PBEsol predicts that Cr₄AgZnSe₈ (#216) has a DOS within ~0.4 eV of E_F of 0.315 states/eV per atom, a spin polarization around the Fermi energy of 74.29 %, a VRH shear modulus G of 21.03 GPa, an E_VRH of 58.00 GPa, a C11 of 104.6 GPa and a C12 of 67.44 GPa.

r2SCAN gives TaTi3C2Si2 (Pmm2) (at 3 GPa) (remark: doubtful: the average over energy may be far from the value at the Fermi level itself, and can even change the other way) a DOS within ~0.2 eV of E_F of 0.498 states/eV per atom.

PET-OMat-S (machine-learned potential) gives scheelite-type SmAsO₄ (biaxially strained by -0.8% in the (001) plane) a V/N of 13 Å³ per atom.

SCAN predicts that Pb₂HgSnTeSe₃ (#6) has a theoretical E_g of 0.0 eV.

In the lab, CuNiO2 (phase not stated) shows a band gap of 2.4 eV (sol-gel film, grain size 115 nm). HSE06 gives CuNiO2 (C2/m) (spins up-up-down) (remark: doubtful) a theoretical E_g of 2.1 eV.

rev-vdW-DF2 gives Mn₂CN₂O₂ (#12) a formation energy per atom of -0.8 eV/atom.

HSE06 predicts that RaSr2Cd6As6 (P-31m) has a theoretical min. direct gap of 0.779 eV.

In experiments on Li (Im-3m), the band gap is 0 eV (bcc, a metal, no gap). GW (G0W0 from PBE) gives Li (#229) a theoretical E_g of 0.0 eV.

optPBE-vdW predicts that ordered Cd₀.₈Zn₀.₂Se₀.₆S₀.₂Te₀.₂ (#5) (Imm2 atomic arrangement with 20% mixed pairs) (remark: doubtful: it includes the strain energy of another functional's geometry) has a total energy with respect to the Imm2 configuration with 40% unlike-atom pairs of 1.234 meV atom⁻¹.

r2SCAN gives In₂Pd₆B (#225) (remark: without LO-TO splitting) a highest optical phonon frequency at Γ of 548 cm⁻¹.

PBEsol gives Hf₂CrSi₂ (#12) (ferromagnetic (010) planes stacked antiferromagnetically) a magnetization M of 0.0 Bohr magnetons per atom.

r2SCAN predicts that ZrVCu₂Ga₄ (#99) ([100] axis strained uniaxially by +3%) has a DOS within ~0.2 eV of E_F of 0.505 states/eV per atom, a strain energy per atom of 6.353 meV atom⁻¹ and a tension-positive uniaxial stress of 4.515 GPa.